{"compound": "rhombohedral Nb₃Mo₃SnGe", "space_group": "R3, #146", "system": "neutral interstitial nitrogen, 32-atom simulation cell", "method": "DFT-r2SCAN", "DOS within ~0.4 eV of E_F [states/eV per atom]": 0.430}
{"compound": "rhombohedral Au₇Ag₆", "space_group": "R3̄m, #166", "method": "EAM (force field)", "compression modulus [GPa]": 124}
{"compound": "tetragonal CaY₂As₂", "space_group": "P4/mbm, #127", "method": "PET-OMAD-S (machine-learned potential)", "heat of formation [eV per atom]": -1.21}
{"compound": "orthorhombic Zr₃S₂", "space_group": "Fmmm, #69", "method": "DFT-PBEsol", "V/N [Å^3/atom]": 18.6}
{"compound": "monoclinic ZrTi₅C₆", "space_group": "C2/m, #12", "system": "neutral carbon-site vacancy (site 1 of 2), relative to the pure elements, supercell of 36 atoms", "method": "DFT-r2SCAN", "ΔE_f [eV]": 0.97}
{"compound": "cubic LaFe₂", "space_group": "Fd3̄m, #227", "method": "DFT-r2SCAN", "DOS within ~0.4 eV of E_F [states/eV per atom]": 0.840, "spin polarization near E_F [%]": -40.63, "largest on-site spin moment [μB]": 2.667}
{"compound": "Ru2CoAl3", "space_group": "I4/mmm", "system": "Fe substituting for Co, 25% Fe", "method": "mBEEF", "spin polarization near E_F [%]": -13.54, "net spin magnetic moment per cell [μB]": 2.978, "largest on-site spin moment [μB]": 2.497}
{"compound": "orthorhombic La₂WN₄", "space_group": "Fddd, #70", "system": "(010) slab, slab thickness = 10.6 Å", "method": "DFT-HSE06", "computed E_gap [eV]": 2.16}
{"compound": "cubic NbRhCuIn", "space_group": "F4̄3m, #216", "system": "(110) slab, slab thickness = 8.9 Å", "method": "DFT-r2SCAN", "surface energy [J m-2]": 1.74}
{"compound": "cubic Ba₄ScPb₃O₁₂", "space_group": "Im3̄m, #229", "method": "DFT-r2SCAN", "DOS within ~0.4 eV of E_F [states/eV per atom]": 0.664}
{"compound": "monoclinic Pb₄S₂SeTe", "space_group": "C2/m, #12", "system": "(100) slab, slab thickness = 21.1 Å", "method": "HSE06@PBE", "ionization potential (IP) [eV]": 5.36}
{"compound": "CsB2TaO6", "space_group": "Pmn21", "system": "Re substituting for Ta, 1 in 4", "method": "DFT-PBEsol", "net spin magnetic moment per cell [μB]": 2, "largest on-site spin moment [μB]": 0.911}
{"compound": "cubic MgZrPtPd", "space_group": "F4̄3m, #216", "system": "zinc substituting for magnesium, 1 out of 8", "method": "OFR2", "DOS within ~0.4 eV of E_F [states/eV per atom]": 0.595}
{"compound": "tetragonal CoFe", "space_group": "P4mm, #99", "system": "neutral cobalt-on-iron antisite defect (site 2 of 4), supercell size: 32 atoms, chemical potential limit: Co-rich", "method": "DFT-r2SCAN", "ΔE_f [eV]": 0.20}
{"compound": "ZrMoTe4", "space_group": "Cm", "system": "sheet, 2 layers", "method": "rev-vdW-DF2", "computed E_gap [eV]": 0.00}
{"compound": "triclinic Fe₆Pd₃PtNi₄", "space_group": "P1, #1", "method": "EAM (force field)", "S-wave velocity of the polycrystalline material [km/s]": 2.071, "Debye temperature from elastic wave velocities [K]": 301.0}